Calculated properties

[PET-OMat-S (machine-learned potential)] Ba3Sr3Mn2N6 (P-6): elastic constant C44 = 26.01 GPa
[DFT-PBEsol] In3P2As (P3m1, trigonal): elastic constant C44 = 26.49 GPa, Poisson's ratio (Hill average) = 0.292, Vickers hardness (empirical estimate) = 4.587 GPa, longitudinal speed of sound in a polycrystal = 4.520 km/s, transverse speed of sound in a polycrystal = 2.449 km/s, elastic Debye temperature = 273.6 K
[DFT-PBEsol] hexagonal-diamond Ge (P63/mmc): elastic constant C44 = 38.01 GPa, Poisson's ratio (Hill average) = 0.217, Vickers hardness (empirical estimate) = 6.944 GPa, longitudinal speed of sound in a polycrystal = 4.904 km/s, transverse speed of sound in a polycrystal = 2.947 km/s, elastic Debye temperature = 342.4 K [experimental value: Ge (Fd-3m): longitudinal speed of sound = 5400 m/s, transverse speed of sound = 3.18 km/s (298 K, quasi-isotropic); Ge (cubic, Fd-3m): Poisson's ratio = 0.278; Ge (diamond, Fd-3m): Vickers hardness = 780 kgf/mm², or 7.65 GPa; Ge (phase not stated): Debye temperature = 374 K (low-temperature value)]
[PET-MAD-S 1.6 (machine-learned potential)] SnGe7Si2 (R3m): elastic constant C44 = 33.27 GPa
[CHGNet 0.3.0 (machine-learned potential)] CrFe3O6 (R3, rhombohedral): elastic constant C44 = 58.18 GPa, Poisson's ratio (Hill average) = 0.322, longitudinal speed of sound in a polycrystal = 6.461 km/s, transverse speed of sound in a polycrystal = 3.309 km/s, elastic Debye temperature = 503.5 K
[DFT-PBE] lanthanum bismuthide (Fm-3m, cubic), fixed LaSb cell: elastic constant C44 = 16.33 GPa
[PET-OMat-S (machine-learned potential)] PtCo2Ni (P3m1, trigonal): elastic constant C44 = 67.64 GPa, Poisson's ratio (Hill average) = 0.309, longitudinal speed of sound in a polycrystal = 5.131 km/s, transverse speed of sound in a polycrystal = 2.698 km/s, elastic Debye temperature = 388.7 K
[MACE-MPA-0 (machine-learned potential)] HfSiC2 (P3m1) (remark: doubtful: it relaxed to a cell whose proportions differ from the given one's by over 8%): elastic constant C44 = 50.72 GPa
[PET-OMAD-S+D3(BJ) (machine-learned potential)] In2SeS (R3m, rhombohedral): elastic constant C44 = 18.24 GPa
[DFT-PBE] Sr (Im-3m): elastic constant C44 = 14.19 GPa, Poisson's ratio (Hill average) = 0.272 [experimental value: Sr (fcc, Fm-3m): Poisson's ratio = 0.28 (polycrystal)]
[MACE-MPA-0 (machine-learned potential)] InAlO3 (R3c, rhombohedral): elastic constant C44 = 84.40 GPa, Poisson's ratio (Hill average) = 0.269, longitudinal speed of sound in a polycrystal = 6.954 km/s, transverse speed of sound in a polycrystal = 3.909 km/s, elastic Debye temperature = 590.3 K
[PET-OMat-S (machine-learned potential)] TiCuInAl (P4mm, tetragonal): elastic constant C44 = 63.86 GPa, Poisson's ratio (Hill average) = 0.283, longitudinal speed of sound in a polycrystal = 5.139 km/s, transverse speed of sound in a polycrystal = 2.827 km/s, elastic Debye temperature = 369.3 K